Task: estimate the DFT (PBEsol) result for Ti2Ta2Nb2C3 (titanium tantalum niobium carbide) [C2/m] (ε_[100] = +0.75%, uniaxial).
Answer: density of states within about 0.2 eV of the Fermi energy 0.516 states/eV per atom, strain energy E_s 0.331 meV atom⁻¹ and uniaxial stress (tension positive) 0.986 GPa

Task: estimate the hybrid DFT (HSE06) result for Mo3CrC2N2 [P3m1].
Answer: density of states within about 0.2 eV of the Fermi energy 0.295 states/eV per atom, modulus of rigidity (Hill average) 279.0 GPa, VRH Young's modulus 676.2 GPa, second-order elastic constant C11 694.6 GPa, second-order elastic constant C12 188.7 GPa and second-order elastic constant C13 223.4 GPa

Task: estimate the DFT (PBEsol) result for the Ti-Fe-Al compound Ti2Fe3Al [P4/mmm] (using the V2Fe3Al cell parameters) (remark: doubtful: the average over energy may be far from the value at the Fermi level itself, and can even change the other way).
Answer: density of states within about 0.2 eV of the Fermi energy 0.824 states/eV per atom

Q: What does r2SCAN-L give for Co2BiO6 [P-31m]?
A: The density of states within about 0.2 eV of the Fermi energy is 0.585 states/eV per atom, the degree of spin polarisation around E_F is -67.10 % and the maximum atom-resolved spin moment is 0.413 μ_B.

Q: What does DFT (LDA) give for the Ti-Al-Mo compound TiAlMo5 [Fmm2] (at 1.5 gigapascals)?
A: The density of states within about 0.2 eV of the Fermi energy is 0.709 states/eV per atom.

Task: estimate the AM05 result for Ca3ZnO (calcium zinc oxide) [Pm-3m] (+1% biaxial strain parallel to (110)).
Answer: density of states within about 0.2 eV of the Fermi energy 0.647 states/eV per atom, strain energy E_s 1.566 meV atom⁻¹ and average in-plane stress (tensile positive) 1.135 GPa

Q: What does PBEsol+SOC give for TaHf2S5Te [P3m1]?
A: The density of states within about 0.2 eV of the Fermi energy is 0.376 states/eV per atom.

Q: What does r2SCAN-L give for dicobalt carbide [Pnnm] (ε_[100] = -0.75%, uniaxial) (remark: doubtful: the average over energy may be far from the value at the Fermi level itself, and can even change the other way)?
A: The density of states within about 0.2 eV of the Fermi energy is 0.927 states/eV per atom.

Task: estimate the HSE06+D3(BJ) result for Ge3S2Te4 [P3m1].
Answer: density of states within about 0.2 eV of the Fermi energy 0.482 states/eV per atom

Task: estimate the HISS result for Pt3Ni4Cu [I4/mmm].
Answer: density of states within about 0.2 eV of the Fermi energy 0.335 states/eV per atom, degree of spin polarisation around E_F -28.24 % and maximum atom-resolved spin moment 0.963 μ_B

Q: What does DFT (PBEsol) give for Ta3NbRu3Co [Amm2]?
A: The density of states within about 0.2 eV of the Fermi energy is 0.925 states/eV per atom.

Q: What does TM give for Au3Cu4Si (gold copper silicide) [P4/mmm] (at 6 gigapascals)?
A: The density of states within about 0.2 eV of the Fermi energy is 0.297 states/eV per atom.